DFT results

amorphous InGaZnO$_{4}$ (a-InGaZnO$_{4}$), Ga atom (bonded to 4 O; 2.40 Å from the defect) at interstitial H (charge -1; as a hydroxyl; nearest metals Ga at 2.4 Å, Ga at 2.4 Å, Zn at 2.6 Å, Zn at 3.1 Å and Zn at 3.1 Å) by r2SCAN (remark: such values missed their lab check; a learned potential made the glass; metals trap two of the electrons, and in HSE06 such forms are almost never as stable as charge +1; includes a lasting rearrangement of the glass) => quadrupole coupling C_Q of ⁷¹Ga 19.8 MHz, field-gradient asymmetry η 0.12